GGA-PBE run on Si5GeAs3P3, free-standing 2D crystal finished: E_mix (reference: Ge2AsP and Si2AsP sheets of the same type) = 10.36 meV atom⁻¹